Simulation summary

Mo and N on each other's sites in Mo2N (Pmmn) (charge: 0) was studied in r2SCAN (remark: ends as another defect, in which an exchanged atom lies far from the site that it was given), where its energy required to interchange two atoms on nearby lattice sites equals 9.89 eV.